LiBaF3 (space group Pm-3m) (+1% uniaxial strain along [001]) was studied in PBEsol, where its ΔE vs. the undeformed cell equals 0.303 meV/atom and its stress along the uniaxial loading direction (positive for tension) equals 1.129 GPa.